First-principles data

[r2SCAN+rVV10] thallium(I) sulfide (#194): vacuum potential step across an isolated monolayer = 0.00 eV